Relaxed structures from a DFT study of a C vacancy near the interface of SiO2 on 4H-SiC(11-20)

They can include metastable forms and reference structures, such as a clean host or a free molecule. Learned potentials proposed many of the starting structures, and made any amorphous part.

A periodic cell (C159H8O114Si212, charge -2), relaxed in HSE06:
493
Lattice="10.6618 10.0772 0 -10.6618 10.0772 0 0.455 0.5969 26.1351" pbc="T T T"
C -2.568 12.181 0.548
C 8.093 12.18 0.542
C -4.254 9.509 0.626
C 6.405 9.507 0.628
Si -7.871 10.219 0.639
Si 2.791 10.213 0.646
C -7.844 12.143 0.601
C 2.815 12.139 0.596
C -6.121 7.065 0.665
C 4.538 7.063 0.683
Si -4.326 7.609 0.68
Si 6.33 7.607 0.689
Si -2.552 10.274 0.739
Si 8.106 10.275 0.738
Si 4.562 15.254 0.74
Si 1.016 2.627 0.788
C 0.93 4.521 0.812
C -4.335 4.585 0.837
Si 4.557 5.176 0.762
Si -0.746 5.339 0.814
C -0.62 7.209 0.759
C -9.593 9.503 0.762
C 1.07 9.498 0.771
Si 1.012 12.697 0.785
Si -4.343 12.791 0.796
Si 6.32 12.792 0.788
C 0.92 14.594 0.794
C -4.339 14.66 0.85
Si -0.754 15.417 0.814
C -0.623 17.287 0.754
Si 1.167 7.654 0.923
Si 1.165 17.736 0.905
Si 0.118 0.16 2.238
Si -1.65 2.716 2.155
C -3.398 7.095 2.231
C 7.259 7.094 2.24
C -6.997 9.604 2.203
C -1.655 9.644 2.245
C 3.663 9.601 2.212
C 9.005 9.645 2.241
Si -5.223 10.213 2.176
Si 0.119 10.229 2.248
Si 5.437 10.21 2.179
Si -6.976 12.732 2.211
Si 3.686 12.729 2.199
Si -1.652 12.792 2.16
C 3.671 14.613 2.249
C 0.11 2.043 2.27
C 3.672 4.537 2.274
C -1.643 4.607 2.283
Si 1.899 5.146 2.34
Si -3.419 5.211 2.328
Si -6.952 7.7 2.26
Si 3.707 7.696 2.28
Si -1.621 7.757 2.256
C -5.211 12.1 2.274
C 0.108 12.115 2.273
C 5.449 12.098 2.266
C -1.649 14.684 2.289
Si 1.899 15.223 2.303
Si -3.428 15.288 2.341
Si -1.627 17.836 2.252
C 1.974 7.017 2.402
C 1.975 17.093 2.379
C -4.313 9.604 3.73
C 6.345 9.601 3.734
C 2.781 12.119 3.746
C 8.12 12.149 3.722
C -2.539 12.153 3.731
Si 1.001 2.67 3.814
C -4.328 4.557 3.816
Si -0.759 5.196 3.828
Si 4.555 5.184 3.829
C -6.057 7.085 3.776
C -0.754 7.1 3.796
C 4.599 7.084 3.8
Si -4.289 7.72 3.776
Si 6.364 7.716 3.788
C -9.642 9.592 3.766
C 1.019 9.591 3.782
Si -7.871 10.234 3.76
Si 2.789 10.225 3.77
Si -2.542 10.259 3.775
Si 8.116 10.258 3.772
C -7.879 12.123 3.753
Si -4.324 12.747 3.803
Si 1.002 12.74 3.807
Si 6.34 12.744 3.792
C -4.33 14.636 3.837
C 1.002 14.623 3.825
Si -0.765 15.278 3.824
Si 4.567 15.262 3.789
C -0.756 17.178 3.791
Si 1.027 17.783 3.832
C 1.007 4.55 3.863
Si 1.029 7.696 3.865
Si 0.125 0.154 5.313
C 0.116 2.034 5.319
Si -1.652 2.681 5.295
C -1.665 4.566 5.324
Si -3.43 5.194 5.339
C -3.415 7.092 5.309
C 7.241 7.091 5.324
Si -6.969 7.714 5.31
Si -1.641 7.718 5.334
Si 3.68 7.698 5.344
C -6.98 9.6 5.292
C -1.656 9.614 5.306
C 3.677 9.594 5.305
C 9.004 9.607 5.301
Si -5.207 10.236 5.293
Si 0.128 10.225 5.332
Si 5.449 10.227 5.297
C -5.209 12.126 5.325
C 0.12 12.122 5.333
C 5.449 12.12 5.315
Si 3.674 12.744 5.298
Si -6.994 12.75 5.319
Si -1.652 12.761 5.303
C -1.658 14.648 5.341
C 3.671 14.635 5.313
Si 1.904 15.266 5.341
C 1.918 17.158 5.344
Si -1.65 17.797 5.327
C 3.665 4.557 5.357
Si 1.883 5.174 5.445
C 1.908 7.076 5.385
Si -3.443 15.273 5.364
C -4.339 4.565 6.849
C -6.08 7.087 6.831
Si -4.308 7.721 6.84
C -9.641 9.589 6.837
C -4.314 9.608 6.826
C 6.34 9.6 6.834
Si -7.869 10.237 6.842
Si 8.117 10.236 6.842
Si -2.541 10.251 6.842
C -7.876 12.124 6.845
C -2.541 12.144 6.837
C 2.789 12.125 6.836
C 8.11 12.127 6.824
Si 4.566 15.272 6.844
Si 0.998 2.684 6.871
Si -0.76 5.183 6.868
Si 4.51 5.181 6.931
C -0.761 7.091 6.86
C 4.564 7.08 6.869
Si 1.027 7.676 6.936
Si 6.334 7.708 6.86
C 1.012 9.595 6.865
Si 2.787 10.222 6.855
Si -4.321 12.761 6.866
Si 1.014 12.753 6.868
Si 6.34 12.754 6.851
C -4.336 14.647 6.888
C 1.019 14.642 6.871
Si -0.755 15.277 6.866
C -0.749 17.17 6.852
Si 1.028 17.79 6.866
C 0.98 4.54 6.952
C -1.712 4.57 8.341
C 0.099 1.999 8.358
Si -1.647 2.689 8.362
Si -3.437 5.204 8.371
C -3.42 7.103 8.367
C 7.248 7.092 8.382
Si -6.963 7.715 8.366
Si -1.647 7.744 8.384
Si 3.643 7.677 8.408
C -6.969 9.592 8.364
C -1.655 9.634 8.371
C 3.677 9.595 8.386
C 9.006 9.595 8.37
Si -5.2 10.243 8.374
Si 0.128 10.248 8.398
Si 5.448 10.232 8.379
C -5.191 12.128 8.392
C 0.126 12.145 8.407
C 5.455 12.132 8.388
Si -6.976 12.767 8.392
Si -1.648 12.766 8.385
Si 3.682 12.756 8.372
C 3.688 14.645 8.384
C -1.639 14.653 8.392
Si -3.421 15.277 8.404
Si 1.917 15.277 8.4
C 1.924 17.168 8.39
Si -1.644 17.795 8.385
Si 0.121 20.301 8.371
C 3.644 4.545 8.465
C 1.885 7.064 8.464
Si 1.611 4.989 8.917
Si 1.097 2.741 9.801
Si -0.672 5.276 9.763
C -4.301 4.579 9.918
Si 4.588 5.187 9.93
C -6.064 7.095 9.889
C 4.6 7.092 9.912
C -0.769 7.179 9.911
Si -4.29 7.73 9.902
Si 6.363 7.725 9.912
Si 1.03 7.75 9.942
C -9.634 9.608 9.907
C -4.309 9.618 9.911
C 6.353 9.618 9.911
C 1.01 9.653 9.944
Si -7.85 10.223 9.908
Si 2.792 10.247 9.917
Si -2.535 10.256 9.914
Si 8.129 10.252 9.9
C -7.821 12.074 9.9
C -2.533 12.149 9.925
C 2.792 12.142 9.901
C 8.125 12.144 9.899
Si -4.31 12.769 9.933
Si 1.019 12.769 9.949
Si 6.356 12.769 9.921
C -4.279 14.654 9.943
C 1.035 14.655 9.94
Si -0.739 15.287 9.918
Si 4.593 15.281 9.915
C -0.731 17.179 9.911
Si 1.04 17.805 9.919
Si 2.031 5.285 11.336
C 0.158 2.126 11.433
Si -1.609 2.726 11.398
C -1.558 4.609 11.368
Si -3.353 5.221 11.414
C -3.373 7.117 11.427
C 7.299 7.117 11.437
Si -6.944 7.713 11.417
Si 3.723 7.739 11.431
Si -1.61 7.764 11.438
C 9.031 9.639 11.428
Si -5.209 10.259 11.443
Si 5.458 10.268 11.441
Si 10.81 10.294 11.425
Si -6.974 12.769 11.415
Si 3.682 12.765 11.422
C 1.942 17.183 11.447
Si -1.595 17.829 11.442
C 3.778 4.566 11.493
C 1.962 7.186 11.485
C -6.966 9.591 11.45
C 3.7 9.631 11.452
C -1.651 9.652 11.456
Si 0.126 10.28 11.476
C -5.196 12.147 11.479
C 0.12 12.178 11.517
C 5.459 12.158 11.466
Si -1.65 12.781 11.46
C 3.707 14.646 11.45
C -1.611 14.667 11.456
Si -3.387 15.294 11.463
Si 1.943 15.293 11.467
C 1.125 4.656 12.949
Si -0.662 5.257 12.884
C -5.994 7.042 12.886
C 4.679 7.054 12.899
Si -4.262 7.751 12.932
Si 6.406 7.758 12.942
C -7.905 12.123 12.893
C 2.749 12.13 12.906
C 8.12 12.15 12.943
Si 1.048 2.764 12.984
C -4.248 4.585 12.979
Si 4.639 5.172 13.001
C -0.685 7.141 12.972
Si 1.099 7.779 13.002
C -9.645 9.641 12.973
C -4.342 9.641 12.977
C 1.01 9.655 13.014
C 6.331 9.65 12.972
Si -7.879 10.248 12.967
Si -2.566 10.247 12.981
Si 2.781 10.25 12.98
Si 8.11 10.254 12.951
C -2.562 12.143 12.998
Si -4.316 12.781 13.028
Si 6.364 12.782 13.004
C -4.242 14.664 13.03
C 1.099 14.714 13.045
Si 4.629 15.246 12.978
Si -0.693 15.327 12.959
C -0.689 17.209 12.987
Si 1.09 17.843 12.986
Si 1.031 12.817 13.059
Si -1.651 2.761 14.382
C -1.59 4.637 14.408
Si -3.342 5.318 14.45
Si -6.783 7.699 14.375
Si 3.879 7.705 14.382
C 9.012 9.586 14.437
Si -7.079 12.693 14.409
Si 3.599 12.691 14.414
Si -1.667 12.833 14.435
C 0.089 2.071 14.534
Si 2.018 5.347 14.518
C -3.378 7.178 14.478
C 2.098 7.232 14.522
C 7.287 7.185 14.496
Si -1.616 7.717 14.489
C -6.929 9.54 14.47
C 3.736 9.548 14.477
C -1.658 9.575 14.459
Si 0.049 10.241 14.508
Si 10.72 10.251 14.463
C 5.389 12.141 14.539
C -1.597 14.713 14.476
Si -3.35 15.4 14.495
C 2.094 17.307 14.512
Si -1.617 17.807 14.505
C 3.748 4.516 14.573
Si -5.202 10.239 14.558
Si 5.469 10.244 14.553
C -5.291 12.137 14.554
C 0.076 12.139 14.596
C 3.754 14.594 14.568
Si 2.018 15.426 14.577
H 8.52 9.97 15.337
H -2.156 9.938 15.364
H -7.763 12.185 15.616
H 2.916 12.182 15.62
O 0.986 5.066 15.746
O -5.883 7.281 15.714
O 4.777 7.298 15.727
O -4.193 5.022 15.819
Si -0.614 5.333 15.839
O -0.936 6.939 15.815
O -7.578 9.493 15.784
O -4.448 9.482 15.815
O 3.075 9.502 15.784
O 6.222 9.495 15.815
O -5.162 12.791 15.847
O 5.503 12.787 15.84
O 0.995 15.166 15.816
O -0.93 17.031 15.832
O 0.586 19.58 15.821
O 0.363 2.454 15.935
Si -4.348 7.838 15.942
Si 1.803 8.428 15.94
O 0.578 9.486 15.859
O 8.485 12.45 15.91
O -4.216 15.114 15.855
Si -0.611 15.424 15.894
Si 1.8 18.516 15.928
Si 6.312 7.851 15.952
O -2.188 12.456 15.964
O 0.354 12.543 15.983
Si -5.657 14.375 15.965
Si 5.026 14.375 15.953
Si -0.945 2.84 16.88
Si -0.955 12.929 16.928
O -1.023 4.456 17.155
O -1.024 14.546 17.208
O 1.684 7.647 17.344
O 1.669 17.736 17.331
O 4.381 4.603 17.416
O -3.719 7.515 17.414
O 6.941 7.527 17.422
O 4.403 14.691 17.401
O -0.957 2.121 18.296
O -0.967 12.199 18.336
Si 1.725 7.812 18.94
Si -3.503 8.131 18.903
Si 7.159 8.135 18.913
Si 1.723 17.894 18.928
O -2.065 8.886 18.987
O 8.597 8.89 18.989
Si -6.105 14.365 18.974
Si 4.555 14.367 18.962
O -7.368 8.061 19.231
O -4.812 9.057 19.152
O 5.851 9.057 19.173
O 3.293 8.062 19.252
O -6.659 12.905 19.3
O 3.99 12.908 19.271
O 0.617 19.004 19.347
O 0.615 8.922 19.351
O -4.548 14.408 19.376
O 6.107 14.41 19.376
O -6.937 10.452 19.627
O 3.728 10.457 19.63
O 1.396 6.486 19.82
O 1.394 16.566 19.806
Si -1.323 2.156 19.862
O 3.741 5.339 19.865
Si -6.259 9.037 19.861
Si 4.401 9.041 19.878
Si -1.337 12.222 19.899
O 3.733 15.413 19.85
Si -0.834 9.228 20.002
Si -0.831 19.316 19.997
O -3.47 7.083 20.126
O 7.2 7.079 20.128
O 7.79 12.571 20.114
Si 3.311 11.846 20.247
O -2.886 12.556 20.152
O 1.725 2.004 20.269
Si -7.348 11.838 20.259
O 1.721 12.086 20.266
O -0.971 10.765 20.438
O 9.699 10.78 20.415
Si 6.888 13.786 20.646
O -0.472 3.235 20.705
O -0.484 13.302 20.737
Si -3.786 13.785 20.658
Si 2.47 5.724 20.772
Si 2.464 15.801 20.761
Si 0.999 3.005 21.308
O -2.922 4.886 21.328
Si 0.998 13.08 21.313
O -2.93 14.959 21.34
O 1.76 4.422 21.391
O -0.931 8.45 21.405
O -6.073 8.667 21.421
O 4.581 8.678 21.44
O 1.752 14.502 21.384
O -0.928 18.548 21.405
Si -3.488 6.371 21.576
Si -3.486 16.448 21.579
O -6.925 11.869 21.813
O 3.74 11.894 21.798
O -4.839 13.321 21.767
O 5.853 13.305 21.764
O 3.024 6.626 22.002
O 3.022 16.702 21.99
O -5.004 6.384 22.154
O 5.661 6.395 22.159
Si -6.259 7.381 22.383
Si 4.403 7.386 22.396
O -2.552 7.028 22.713
Si -5.652 12.297 22.691
Si 5.016 12.298 22.683
O -2.541 17.104 22.709
O 1.01 2.338 22.79
Si -1.672 8.373 22.83
O 1.015 12.411 22.794
Si -1.673 18.455 22.827
O -4.754 11.017 23.022
O 5.897 11.009 23.024
O -2.673 9.591 23.153
O 7.981 9.588 23.154
O -6.281 7.883 23.913
O 4.382 7.877 23.929
O -0.537 8.283 23.984
Si -3.465 10.745 23.959
Si 7.189 10.742 23.959
O -2.577 12.102 23.967
O 8.076 12.1 23.963
O -6.134 12.996 24.049
O 4.531 12.999 24.039
O -0.538 18.363 23.981
O -0.628 3.765 24.076
O -0.626 13.846 24.08
Si 0.857 3.142 24.184
Si 0.855 13.216 24.186
O 2.222 4.025 24.368
O 2.221 14.098 24.367
O -3.068 4.553 24.465
O -3.075 14.628 24.473
Si -2.019 3.297 24.786
Si -2.018 13.378 24.792
Si 3.634 13.735 25.145
Si 3.633 3.662 25.153
Si -6.714 8.336 25.394
Si 3.948 8.331 25.409
Si -0.367 8.966 25.434
O -4.183 10.465 25.408
O 6.475 10.464 25.411
Si -0.372 19.046 25.43
Si -2.896 5.778 25.541
O -3.22 7.397 25.486
O 7.433 7.394 25.492
O -6.802 9.973 25.497
O 3.862 9.968 25.506
O 9.133 10.099 25.548
Si -2.907 15.854 25.55
O 0.766 2.448 25.645
O 4.311 5.084 25.57
O 0.955 9.943 25.564
O -1.524 10.097 25.55
O 0.761 12.519 25.645
O 4.312 15.16 25.554
O 0.951 20.021 25.555
O -1.288 5.634 25.709
O 2.46 7.73 25.733
O -1.298 15.709 25.714
O 2.46 17.811 25.717
H -4.654 12.959 25.759
H 6.007 12.961 25.752
H 1.92 5.524 26.087
H 1.897 15.592 26.059
